DFT results

PBE0-D3(BJ)//ωB97X-D3(BJ) gives electron-impact dissociative attachment of Si(SiH<sub>3</sub>)F<sub>2</sub> gas forming Si(SiH<sub>3</sub>)F and F⁻ (remark: not checked against measurements) a thermochemical reaction threshold ΔE(0 K) of 2.19 eV. B2GP-PLYP-D3(BJ)//ωB97X-D3(BJ) predicts that the NH<sub>2</sub>⁻ + Te(NH<sub>2</sub>) fragmentation channel in DEA to gaseous Te(NH<sub>2</sub>)<sub>2</sub> (remark: not checked against measurements) has a thermochemical reaction threshold ΔE(0 K) of 1.61 eV. PBE0-D3(BJ)//ωB97X-D3(BJ) gives the gas-phase ion-pair formation e⁻ + IrMeF → IrF⁻ + CH3⁺ + e⁻ (remark: not checked against measurements; a ground state's spin is unsure) a thermochemical reaction threshold ΔE(0 K) of 11.12 eV. CCSD(T)//ωB97X-D3(BJ) gives the gas-phase dissociative electron attachment e⁻ + SnH(CF3) → SnH⁻ + CF3 (remark: not checked against measurements) a thermochemical reaction threshold ΔE(0 K) of 1.21 eV. r²SCAN-D4//ωB97X-D3(BJ) gives the gas-phase dissociative ionization e⁻ + Mo(NtBu)2Br2 → Mo(NtBu)2Br⁺ + Br + 2 e⁻ (remark: not checked against measurements) a thermochemical reaction threshold ΔE(0 K) of 10.85 eV. PBE0-D3(BJ)//ωB97X-D3(BJ) predicts that dissociative electron attachment to gas-phase ZnCl<sub>2</sub>(AsH<sub>3</sub>) producing ZnCl<sub>2</sub>⁻ and AsH<sub>3</sub> (remark: not checked against measurements) has a thermochemical reaction threshold ΔE(0 K) of -0.79 eV. ωB97M-V//ωB97X-D3(BJ) predicts that the gas-phase ion-pair formation e⁻ + C2F5CH2OH → CF3CF2CHOH⁺ + H⁻ + e⁻ (parent molecule: 2,2,3,3,3-pentafluoro-1-propanol) (remark: not checked against measurements) has a thermochemical reaction threshold ΔE(0 K) of 11.35 eV. CCSD(T)//ωB97X-D3(BJ) gives the gas-phase ion-pair dissociation e⁻ + PFCl<sub>2</sub> → PFCl⁺ + Cl⁻ + e⁻ (remark: not checked against measurements) a thermochemical reaction threshold ΔE(0 K) of 8.59 eV. CCSD(T)//ωB97X-D3(BJ) predicts that gas-phase Br⁺ formation via e⁻ + MgBr → Mg + Br⁺ + 2e⁻ (remark: not checked against measurements) has a thermochemical reaction threshold ΔE(0 K) of 14.26 eV. ωB97M-V//ωB97X-D3(BJ) gives the gas-phase dissociative electron attachment e⁻ + AlMe2I → AlMeI⁻ + CH3 (remark: not checked against measurements) a thermochemical reaction threshold ΔE(0 K) of 1.71 eV. ωB97M-V//ωB97X-D3(BJ) predicts that the gas-phase ion-pair formation e⁻ + Mo(iPrCp) → Mo⁺ + iPrCp⁻ + e⁻ (remark: not checked against measurements) has a thermochemical reaction threshold ΔE(0 K) of 7.49 eV. ωB97M-V//ωB97X-D3(BJ) predicts that the gas-phase ion-pair formation e⁻ + HfCpMe3 → HfCpMe2⁺ + CH3⁻ + e⁻ (remark: not checked against measurements) has a thermochemical reaction threshold ΔE(0 K) of 9.30 eV. CCSD(T)//ωB97X-D3(BJ) gives the gas-phase dissociative electron attachment e⁻ + La(OMe) → La + OCH3⁻ (remark: not checked against measurements; spin-contaminated; an atom's spin-orbit lowering may be too small) a thermochemical reaction threshold ΔE(0 K) of 3.51 eV. PBE0-D3(BJ)//ωB97X-D3(BJ) predicts that the gas-phase ion-pair formation e⁻ + MgEt2 → MgEt⁺ + C2H5⁻ + e⁻ (remark: not checked against measurements) has a thermochemical reaction threshold ΔE(0 K) of 9.05 eV. r²SCAN-D4//ωB97X-D3(BJ) predicts that Br⁺ fragment ion production via e⁻ + InClBr<sub>2</sub> → InClBr + Br⁺ + 2e⁻ in the gas phase (remark: not checked against measurements) has a thermochemical reaction threshold ΔE(0 K) of 14.94 eV. B2GP-PLYP-D3(BJ)//ωB97X-D3(BJ) gives the gas-phase DI channel e⁻ + TaO(NH<sub>2</sub>)<sub>3</sub> → 2e⁻ + Ta(NH<sub>2</sub>)<sub>3</sub>⁺ + O (remark: not checked against measurements) a thermochemical reaction threshold ΔE(0 K) of 14.10 eV. PBE0-D3(BJ)//ωB97X-D3(BJ) gives the gas-phase electron-impact dissociative ionization Zn(allyl) + e⁻ → Zn⁺ + allyl + 2e⁻ (remark: not checked against measurements) a thermochemical reaction threshold ΔE(0 K) of 9.40 eV. CCSD(T)//ωB97X-D3(BJ) gives the gas-phase dissociative ionization e⁻ + Si(OH)2(OMe)2 → Si(OH)2(OMe) + OCH3⁺ (rearranged) + 2 e⁻ (remark: not checked against measurements) a thermochemical reaction threshold ΔE(0 K) of 12.55 eV. r²SCAN-D4//ωB97X-D3(BJ) gives the gas-phase electron-impact dissociative ionization SbCl<sub>3</sub>(OH<sub>2</sub>) + e⁻ → H<sub>2</sub>O⁺ + SbCl<sub>3</sub> + 2e⁻ (remark: not checked against measurements) a thermochemical reaction threshold ΔE(0 K) of 12.68 eV. ωB97M-V//ωB97X-D3(BJ) predicts that H⁺ fragment ion production via e⁻ + SiH(CF<sub>3</sub>) → Si(CF<sub>3</sub>) + H⁺ + 2e⁻ in the gas phase (remark: not checked against measurements) has a thermochemical reaction threshold ΔE(0 K) of 16.76 eV. PBE0-D3(BJ)//ωB97X-D3(BJ) predicts that Cl⁺ fragment ion production via e⁻ + CCl<sub>2</sub>I → CClI + Cl⁺ + 2e⁻ in the gas phase (remark: not checked against measurements) has a thermochemical reaction threshold ΔE(0 K) of 16.20 eV. PBE0-D3(BJ)//ωB97X-D3(BJ) predicts that the gas-phase dissociative electron attachment e⁻ + Sb(NH2)3 → Sb(NH2)2 + NH2⁻ (remark: not checked against measurements) has a thermochemical reaction threshold ΔE(0 K) of 2.28 eV. CCSD(T)//ωB97X-D3(BJ) predicts that the gas-phase dissociative electron attachment e⁻ + TeCl(OEt) → TeCl + OEt⁻ (remark: not checked against measurements) has a thermochemical reaction threshold ΔE(0 K) of 0.67 eV. PBE0-D3(BJ)//ωB97X-D3(BJ) predicts that the gas-phase dissociative electron attachment e⁻ + ZnMe2(thf) → ZnMe(thf) + CH3⁻ (thf: tetrahydrofuran) (remark: not checked against measurements) has a thermochemical reaction threshold ΔE(0 K) of 3.16 eV.